We ran r2SCAN on ScNi4Zn8 [I4/mmm] and found that its bulk modulus B_0 is 129 GPa.

When FeIr3 [Pm-3m] is calculated with r2SCAN, the bulk modulus B_0 is 307 GPa.

We ran r2SCAN on double perovskite La2MnTiO6 and found that its bulk modulus B_0 is 160 GPa.

We ran r2SCAN on Al4SnO7 [Pmn21] and found that its bulk modulus B_0 is 53 GPa.

When Rb2Bi2O5 [P4/mmm] is calculated with r²SCAN+rVV10, the bulk modulus B_0 is 71 GPa.

When YMn6Sn4Ge2 [P6/mmm] is calculated with r2SCAN, the bulk modulus B_0 is 66 GPa.

We ran r²SCAN+rVV10 on MgHg2Cd2Te5 [I-4m2] and found that its bulk modulus B_0 is 42 GPa.

When Sc2BiTe [Pbcm] is calculated with r²SCAN+rVV10, the bulk modulus B_0 is 67 GPa.

When Mg3SiO5 [P63mc] is calculated with r2SCAN, the bulk modulus B_0 is 132 GPa.

When Cu2CdGeTeSe3 [Cm] is calculated with r2SCAN, the bulk modulus B_0 is 60 GPa.

When MnPd6Zn5 [Cmmm] is calculated with r2SCAN, the bulk modulus B_0 is 157 GPa.

We ran r2SCAN on double perovskite K2NaGaF6 and found that its bulk modulus B_0 is 53 GPa. As measured, K2NaGaF6 (Fm-3m) has a bulk modulus of 51.3 GPa.

We ran PBEsol on BaOsSi [P4/nmm] and found that its bulk modulus B_0 is 18 GPa.

When Sr3CdO4 [R-3c] is calculated with r2SCAN, the bulk modulus B_0 is 86 GPa.

We ran r2SCAN on Ti6ZnSn [Pm-3] and found that its bulk modulus B_0 is 112 GPa.

When BiGeSbO6 [P312] is calculated with r2SCAN, the bulk modulus B_0 is 159 GPa.